DFT results

Within r2SCAN+U+rVV10, ClFeO4W in P4/nmm, no. 129 is found to have a sizes of spin moments (with spin-orbit coupling, Fe) of 3.94 μB.

Within r2SCAN+rVV10, KMnPuS3 in Cmcm, no. 63 is found to have a sizes of spin moments (with spin-orbit coupling, Mn) of 3.95 μB and a sizes of spin moments (with spin-orbit coupling, Pu) of 4.53 μB.

Te5Tl5U in P-1, no. 2 was studied in r2SCAN+rVV10, where its sizes of spin moments (with spin-orbit coupling, U) equals 1.65 μB.

Within r2SCAN, Fr3H8Mo in I-42m, no. 121 is found to have a sizes of spin moments (with spin-orbit coupling, Mo) of 0.39 μB.

Within r2SCAN, O4PaPu in R-3m, no. 166 is found to have a sizes of spin moments (with spin-orbit coupling, Pu) of 4.20 μB.

RbCmSe2 in R-3m, no. 166 was studied in r2SCAN+rVV10, where its sizes of spin moments (with spin-orbit coupling, Cm) equals 6.60 μB.

Within r2SCAN, O12Rb2RuTe3 in R-3m, no. 166 is found to have a sizes of spin moments (with spin-orbit coupling, Ru) of 1.14 μB.

CeHf2MoO8 in Cmmm, no. 65 was studied in r2SCAN+U, where its sizes of spin moments (with spin-orbit coupling, Mo) equals 1.11 μB.

AmS6Y3 in P21/m, no. 11 was studied in r2SCAN, where its sizes of spin moments (with spin-orbit coupling, Am) equals 5.72 μB and its net spin moment (with spin-orbit coupling) equals 5.84 μB per formula unit.

Within r2SCAN+U, Ba3CrO9Pu2 in P3m1, no. 156 is found to have a sizes of spin moments (with spin-orbit coupling, Cr) of 2.43 μB and a net spin moment (with spin-orbit coupling) of 3.67 μB per formula unit.

CeRb2S6U2 in C2/m, no. 12 was studied in r2SCAN+rVV10, where its sizes of spin moments (with spin-orbit coupling, Ce) equals 1.01 μB, its sizes of spin moments (with spin-orbit coupling, U) equals 2.12 μB and its net spin moment (with spin-orbit coupling) equals 5.75 μB per formula unit.

CsBa2PuO6 in P21/c was studied in r2SCAN+U, where its sizes of spin moments (with spin-orbit coupling, Pu) equals 1.14 μB and its net spin moment (with spin-orbit coupling) equals 0.97 μB per formula unit.

Within r2SCAN+U+rVV10, Tl2CuCl2F2 in Cmce is found to have a sizes of spin moments (with spin-orbit coupling, Cu) of 0.70 μB.

Within r2SCAN, CoCrPt2 in P4/mmm, no. 123 is found to have a sizes of spin moments (with spin-orbit coupling, Cr) of 3.16 μB, a sizes of spin moments (with spin-orbit coupling, Co) of 2.01 μB and a net spin moment (with spin-orbit coupling) of 1.18 μB per formula unit.

Within r2SCAN+rVV10, AmAt2Se2 in P-1, no. 2 is found to have a sizes of spin moments (with spin-orbit coupling, Am) of 5.82 μB, a sizes of spin moments (with spin-orbit coupling, Se) of 0.14 μB and a sizes of spin moments (with spin-orbit coupling, At) of 0.12 μB.

Within r2SCAN, IrK2O4Rb2 in C2/m, no. 12 is found to have a sizes of spin moments (with spin-orbit coupling, Ir) of 1.12 μB and a sizes of spin moments (with spin-orbit coupling, O) of 0.26 μB.

I6InRb2Ti in P-1, no. 2 was studied in r2SCAN+U+rVV10, where its sizes of spin moments (with spin-orbit coupling, Ti) equals 0.99 μB.

Within r2SCAN, O6PbRuTe in P312, no. 149 is found to have a sizes of spin moments (with spin-orbit coupling, Ru) of 1.12 μB.

Within r2SCAN, IrNi2Pt3 in Cmmm, no. 65 is found to have a sizes of spin moments (with spin-orbit coupling, Ir) of 0.23 μB, a sizes of spin moments (with spin-orbit coupling, Pt) of 0.26 μB and a net spin moment (with spin-orbit coupling) of 2.57 μB per formula unit.

Within r2SCAN, Na6O6Os in R-3, no. 148 is found to have a sizes of spin moments (with spin-orbit coupling, Os) of 0.86 μB.

Within r2SCAN, GdO9Os3 in P21/m, no. 11 is found to have a sizes of spin moments (with spin-orbit coupling, Gd) of 6.84 μB.

Within r2SCAN, YbIrGe in Pnma is found to have a sizes of spin moments (with spin-orbit coupling, Yb) of 0.26 μB.

CoRhSe3Tl in P21/m, no. 11 was studied in r2SCAN, where its sizes of spin moments (with spin-orbit coupling, Co) equals 2.12 μB.

Li3MnO6Pt in C2, no. 5 was studied in r2SCAN, where its sizes of spin moments (with spin-orbit coupling, Mn) equals 2.46 μB and its sizes of spin moments (with spin-orbit coupling, Pt) equals 0.22 μB.